Simulation summary

compound & space group & case & theory & result \\
\hline
Cr$_2$VTiC$_2$ & P4mm & - & DFT-PBEsol & enthalpy of formation -0.49 eV/atom \\
ordered Bi$_2$Se$_{0.75}$S$_{0.25}$ & P3m1 & - & PW91 & calculated bandgap energy 0.00 eV \\
wurtzite aluminum nitride & P6$_3$mc & strained +1.12% in shear between [1$\bar{1}$00] and [0001] & DFT-PBEsol & strain energy per atom 0.455 meV/atom; shear stress τ 1.250 GPa \\
Cu$_7$InO$_4$ & P2/m & ε$_{biax}$ = -1.5% in the (100) plane & DFT-PBE & d$_{max}$ from Cu to its first coordination shell 1.886 Å; relative change in the (100) interplanar spacing 2.572 % \\
ordered Mg$_{0.375}$Zn$_{0.625}$S$_{0.875}$Se$_{0.125}$ & P3m1 & (11$\bar{2}$0) in-plane biaxial strain of +2%, no out-of-plane cell relaxation & HSE06@PBE & calculated bandgap energy 2.59 eV \\
Ge2SnTiO6 & R3m & - & DFT-PBE & K$_0$ 111 GPa \\
ZnCd$_2$S$_3$ & Imm2 & - & DFT-r2SCAN & enthalpy of formation -0.87 eV/atom \\
PbSi$_4$C$_7$ & P$\bar{6}$ & with the lattice vectors of GeSi$_4$C$_7$ & HSE06@PBE & calculated bandgap energy 0.81 eV \\